Calculated properties

Task: estimate the LDA+SOC result for tetragonal MoTi4N5 (I4/mmm).
Answer: density of states within about 0.2 eV of the Fermi level 0.444 states/eV per atom

Q: What does r²SCAN give for monoclinic Ag2GeO3 (Cc)?
A: The mean electron effective mass is 0.43 m_e.

Task: estimate the PET-OMat-S (machine-learned potential) result for Ta5Al (C2/m).
Answer: formation energy -0.05 eV/atom

Task: estimate the rev-vdW-DF2 result for rhombohedral TiSnPtS6 (R3) (biaxially strained by +1% in the (0001) plane).
Answer: mean electron effective mass 1.13 m_e

Task: estimate the HSE12s result for cubic InAuSb (F-43m).
Answer: density of states within about 0.2 eV of the Fermi level 0.487 states/eV per atom and mean Fermi velocity 9.107 10⁵ m/s

Task: estimate the r²SCAN result for cubic LiVPtCd (F-43m).
Answer: bulk modulus 139 GPa

Q: What does r²SCAN+rVV10 give for ZnMn2TiO6 (R3) (+0.75% biaxial strain in the (0001) plane)?
A: The largest spin moment on one atom is 4.139 μB, the energy relative to the unstrained cell is 1.341 meV/atom and the mean in-plane stress, positive in tension is 2.834 GPa.

Task: estimate the GGA-PBEsol result for tetragonal RhNi6Ag (P4/mmm) (constrained to the RhNi6Cu lattice).
Answer: density of states within about 0.2 eV of the Fermi level 1.414 states/eV per atom, spin polarisation near the Fermi level -46.65 % and largest spin moment on one atom 0.717 μB

Task: estimate the PET-OMat-S (machine-learned potential) result for tetragonal Mo2Rh3 (I4/mmm).
Answer: volume 15.0 Å³/atom

Task: estimate the DFT-LDA result for trigonal TaOsAgO6 (P312) (biaxially strained by -2% in the (0001) plane).
Answer: net magnetic moment 0.14 μB/atom

Task: estimate the LAK result for hexagonal Pt2Si3 (P6_3/mmc).
Answer: density of states within about 0.2 eV of the Fermi level 0.242 states/eV per atom

Q: What does HSE give for rhombohedral Cd3ZnS2Te2 (R3m) ((0001) in-plane biaxial strain of +1%, no out-of-plane cell relaxation)?
A: The mean distance to the nearest neighbour is 2.563 Å, the shortest distance from Cd to its first shell of neighbours is 2.544 Å and the longest distance from Cd to its first shell of neighbours is 2.847 Å.

Q: What does r²SCAN give for trigonal Pb2Hg2Se3Te (P3m1) (remark: doubtful: it includes the strain energy of another functional's geometry)?
A: The formation energy is -0.41 eV/atom.

Q: What does r²SCAN give for orthorhombic PdSn (+0.75% uniaxial deformation along [100])?
A: The density of states within about 0.2 eV of the Fermi level is 0.230 states/eV per atom, the energy relative to the unstrained cell is 0.207 meV/atom and the uniaxial stress, positive in tension is 0.436 GPa.

Q: What does r²SCAN give for Zr3InN (Pm-3m)?
A: The reflectance at 589 nm is 46.58 %, the refractive index at 589 nm is 4.493, the extinction coefficient at 589 nm is 1.863, the refractive index at 193 nm is 1.885 and the extinction coefficient at 193 nm is 2.102.

Q: What does GGA-PBEsol give for monoclinic Al8PAs3Sb4 (C2) (+1.5% uniaxial deformation along [010])?
A: The theoretical smallest direct gap is 1.226 eV.

Task: estimate the GGA-PBEsol result for Pb3O4 (P42/mbc).
Answer: mean electron effective mass 0.36 m_e

Q: What does r²SCAN give for orthorhombic N (Immm) (P = 3 GPa)?
A: The mean electron effective mass is 1.55 m_e.

Task: estimate the MS1 result for rhombohedral PbSrSTe (R3m).
Answer: theoretical smallest direct gap 1.956 eV

Task: estimate the HSE result for orthorhombic Cr2WCo5 (Cmmm) (remark: doubtful: the cell isn't fully relaxed).
Answer: lowest optical phonon at the zone centre (negative if imaginary) -310.0 cm⁻¹

Q: What does HSE06+D3(BJ) give for triclinic C12H10Cl2ZnN2O4 (P-1) (remark: doubtful)?
A: The hole mass (harmonic mean over directions) is 1.431 m_e.

Task: estimate the r²SCAN result for cubic YRu (Pm-3m).
Answer: elastic constant C44 38.26 GPa, Poisson's ratio (Hill average) 0.313, longitudinal speed of sound in a polycrystal 4.793 km/s, transverse speed of sound in a polycrystal 2.498 km/s and elastic Debye temperature 309.1 K

Q: What does PET-OMat-S (machine-learned potential) give for orthorhombic AgCuPdSn (Pmmm) (remark: without LO-TO splitting)?
A: The highest zone-center phonon frequency is 172 cm-1.

Q: What does PBEsol+D3(BJ) give for N2S3O (Cc)?
A: The theoretical smallest direct gap is 2.314 eV.